PBEsol predicts that orthorhombic ZnCd2MgTe4 (Pmm2, #25) (remark: doubtful) has a mean electronic relative permittivity of 7.937 and a long-wavelength refractive index (mean over directions) of 2.817.

r2SCAN+D3(BJ) gives chalcopyrite magnesium germanium phosphide a mean electronic relative permittivity of 8.338 and a long-wavelength refractive index (mean over directions) of 2.888.

LDA gives La2Se2HF (P-6m2) a mean electronic relative permittivity of 7.300, a long-wavelength refractive index (mean over directions) of 2.702 and a birefringence (extraordinary less ordinary index) of 0.023.

PBEsol predicts that monoclinic Zn2HgBeMg2S6 (C2, #5) has a mean electronic relative permittivity of 5.798 and a long-wavelength refractive index (mean over directions) of 2.408.

r2SCAN predicts that monoclinic RbKI2O6 (Pm, #6) has a mean electronic relative permittivity of 3.370 and a long-wavelength refractive index (mean over directions) of 1.836.

PBEsol predicts that Y4SiGe3O14 (Pm) has a mean electronic relative permittivity of 3.588 and a long-wavelength refractive index (mean over directions) of 1.894.

PBEsol gives tetragonal Mg4RbSb3 (P4/mmm, #123) (remark: doubtful) a mean electronic relative permittivity of 9.404, a mean lattice thermal conductivity at 300 K of 1.410 W/(m K), a lattice thermal conductivity across the c axis at 300 K of 1.893 W/(m K), a lattice thermal conductivity along the c axis at 300 K of 0.445 W/(m K), a mean lattice thermal conductivity at 300 K with a single isotope of each element of 1.464 W/(m K) and a long-wavelength refractive index (mean over directions) of 3.067.

PBEsol gives rhombohedral AgBa2P (R-3m, #166) (remark: doubtful) a mean electronic relative permittivity of 11.17, a mean lattice thermal conductivity at 300 K of 0.890 W/(m K), a lattice thermal conductivity across the c axis at 300 K of 0.952 W/(m K), a lattice thermal conductivity along the c axis at 300 K of 0.767 W/(m K), a mean lattice thermal conductivity at 300 K with a single isotope of each element of 0.892 W/(m K) and a long-wavelength refractive index (mean over directions) of 3.342.

r2SCAN predicts that orthorhombic Rb2SICl3Br2 (Fmm2, #42) has a mean electronic relative permittivity of 4.175 and a long-wavelength refractive index (mean over directions) of 2.043.

r2SCAN predicts that monoclinic NaSbTe2 (C2/m, #12) (remark: doubtful) has a mean electronic relative permittivity of 13.97 and a long-wavelength refractive index (mean over directions) of 3.738.

r2SCAN+D3(BJ)-ATM predicts that monoclinic GeZrSnO6 (Cm, #8) has a mean electronic relative permittivity of 4.087 and a long-wavelength refractive index (mean over directions) of 2.022.

PBEsol predicts that rhombohedral ordered Mg0.4Cd0.6S (R-3m, #166) ((10-10) biaxial strain, ε = -1%) (remark: doubtful) has a mean electronic relative permittivity of 7.544 and a long-wavelength refractive index (mean over directions) of 2.747.

PBEsol gives rhombohedral Al3Ga2In2P7 (R3m, #160) (remark: doubtful) a mean electronic relative permittivity of 9.745, a mean lattice thermal conductivity at 300 K of 27.94 W/(m K), a lattice thermal conductivity across the c axis at 300 K of 34.77 W/(m K), a lattice thermal conductivity along the c axis at 300 K of 14.27 W/(m K), a mean lattice thermal conductivity at 300 K with a single isotope of each element of 28.49 W/(m K) and a long-wavelength refractive index (mean over directions) of 3.122.

r2SCAN+D3(BJ)-ATM predicts that triclinic Rb3CsH4Se4 (P1, #1) has a mean electronic relative permittivity of 2.855 and a long-wavelength refractive index (mean over directions) of 1.690.

HLE16 predicts that AsSeBr (P3m1) has a mean electronic relative permittivity of 9.645 and a long-wavelength refractive index (mean over directions) of 3.106.

PBEsol predicts that rhombohedral BiSc2LiO6 (R3, #146) has a mean electronic relative permittivity of 5.112, a long-wavelength refractive index (mean over directions) of 2.261 and a birefringence (extraordinary less ordinary index) of -0.078.

r2SCAN gives K2SO3 (P-3m1) a mean electronic relative permittivity of 2.400, a long-wavelength refractive index (mean over directions) of 1.549 and a birefringence (extraordinary less ordinary index) of -0.034.

GAM gives tetragonal AgInTe2 (silver indium telluride) (I-42m, #121) ((110) biaxial strain, ε = +1%) (remark: doubtful) a mean electronic relative permittivity of 7.419 and a long-wavelength refractive index (mean over directions) of 2.724. As measured, unstrained AgInTe2 (I-42d) has an electronic permittivity of 6.48 (300 K, E perpendicular to [111]). As measured, unstrained AgInTe2 (chalcopyrite, I-42d) has a refractive index of 3.4.

PBEsol gives triclinic Ca2Li2Br5Cl (P1, #1) a mean electronic relative permittivity of 3.334 and a long-wavelength refractive index (mean over directions) of 1.826.

N12 gives B-tantalum pentoxide (C2/c, #15) a mean electronic relative permittivity of 5.530 and a long-wavelength refractive index (mean over directions) of 2.352. As measured, Ta2O5 (phase not stated) has an electronic permittivity of 4.84 (refractive index squared) and a refractive index of 2.27 (at 488 nm).

r2SCAN predicts that orthorhombic VLi3S2Se2 (Cmm2, #35) has a mean electronic relative permittivity of 3.277 and a long-wavelength refractive index (mean over directions) of 1.810.

r2SCAN+D3(BJ)-ATM predicts that CsAcSeS (P2/m) has a mean electronic relative permittivity of 4.322 and a long-wavelength refractive index (mean over directions) of 2.079.

AK13 gives orthorhombic Ca3SrTe2S2 (Cmmm, #65) ((001) biaxial strain, ε = +1.5%) a mean electronic relative permittivity of 4.572 and a long-wavelength refractive index (mean over directions) of 2.138.

LDA gives hexagonal CaSrNI (P6_3mc, #186) a mean electronic relative permittivity of 5.756, a long-wavelength refractive index (mean over directions) of 2.399 and a birefringence (extraordinary less ordinary index) of 0.001.

PBEsol predicts that monoclinic CdBe2Mg3Te6 (Cm, #8) has a mean electronic relative permittivity of 6.768 and a long-wavelength refractive index (mean over directions) of 2.602.

PBEsol gives Cs4BaSr3Bi4 (I-42m) (remark: doubtful) a mean electronic relative permittivity of 7.157 and a long-wavelength refractive index (mean over directions) of 2.675.

PBEsol predicts that monoclinic Sr4SbBr5 (C2/m, #12) has a mean electronic relative permittivity of 4.075 and a long-wavelength refractive index (mean over directions) of 2.019.

HLE16 gives monoclinic CdCaSrTeO6 (Cm, #8) (in the unit cell of SrCaMgTeO6) a mean electronic relative permittivity of 3.453 and a long-wavelength refractive index (mean over directions) of 1.858.

LDA predicts that cubic Ag3CsBr4 (Pm-3m, #221) (remark: doubtful) has a mean electronic relative permittivity of 5.736 and a long-wavelength refractive index (mean over directions) of 2.395.

HLE16 gives monoclinic CsCl2 (C2/m, #12) a mean electronic relative permittivity of 2.737 and a long-wavelength refractive index (mean over directions) of 1.655.

r2SCAN gives tetragonal Ba4AsTe2I (I4/mmm, #139) (remark: doubtful) a mean electronic relative permittivity of 5.749 and a long-wavelength refractive index (mean over directions) of 2.398.

PBEsol gives rhombohedral HgNiF6 (R-3, #148) (remark: doubtful) a mean electronic relative permittivity of 5.457 and a long-wavelength refractive index (mean over directions) of 2.336.